1. Ge₃O₄ (P4₂/mbc): HSE06 hybrid DFT calculated Eg 3.18 eV
2. Cs₃RbK₂H₆ (C2/m): HSE06 hybrid DFT calculated Eg 3.45 eV
3. CsRbF3 (Cm): r2SCAN meta-GGA calculated Eg 1.47 eV
4. Sc₂MgTi (P4/mmm): r2SCAN meta-GGA calculated Eg 0.00 eV
5. LaCu₄Ag (F-43m): r2SCAN meta-GGA calculated Eg 0.00 eV
6. C₁₀H₁₀N₄O₂ (C2/c): HSE06 hybrid DFT calculated Eg 3.75 eV
7. Pr₃PtI₃ (I4₁32): HSE06 hybrid DFT (remark: 4f levels left out) calculated Eg 0.00 eV
8. Y₂CoRhO₆ (P2₁/c): HSE06 hybrid DFT calculated Eg 2.57 eV
9. Cu₅AlGe (P4/mmm): r2SCAN meta-GGA calculated Eg 0.00 eV
10. Sr₃AcSb₂N (Immm): r2SCAN+rVV10 calculated Eg 0.52 eV
11. NdP5O14 (P21/c): HSE06 hybrid DFT (remark: 4f levels left out) calculated Eg 7.54 eV
12. SnNbMoO₆ (P4₂nm): HSE06 hybrid DFT calculated Eg 1.67 eV
13. WO₃ (P-42₁m): HSE06 hybrid DFT calculated Eg 3.35 eV; vs measured: WO3 (monoclinic, P21/c): band gap = 2.8 eV
14. Cr2MnC2 (Cmcm): r2SCAN meta-GGA calculated Eg 0.00 eV
15. Sr₂AgAu₃As₄ (P-4m2): HSE06 hybrid DFT calculated Eg 0.00 eV
16. Cs₃Li₂PbF₉ (P-3m1): HSE06 hybrid DFT calculated Eg 4.55 eV